scheelite DyVO₄ by DFT-PBEsol -> largest spin moment on one atom 4.871 μB; vs observed: DyVO4 (phase not stated): ordered moment 8.6 μB (for Dy, 1.5 K, neutron diffraction)